DFT results

1. cubic Ac(100) contact on tetragonal AgIn5Se8(001): r2SCAN+rVV10 with HSE06 band edges (remark: this method failed a lab check: a barrier's change between two metals on one substrate) n-type Schottky barrier 0.520 eV, p-type Schottky barrier 0.661 eV
2. orthorhombic TaB(010)/cubic Cu(100) junction, coincidence cell 3: r2SCAN+rVV10 interfacial work of separation 4.17 J/m^2, shortest interatomic distance across the interface 2.38 Å
3. Fm-3m SrF2(111) on F-43m GaAs(111)A, fit 3: r2SCAN+rVV10 interfacial work of separation 0.624 J/m^2, shortest interatomic distance across the interface 2.18 Å, interface dipole potential step ΔV -1.18 eV
4. tetragonal La2O2Te(101)/cubic CaS(100) junction, coincidence cell 2: r2SCAN+rVV10 interfacial work of separation 0.722 J/m^2, shortest interatomic distance across the interface 2.37 Å, interface dipole potential step ΔV -1.28 eV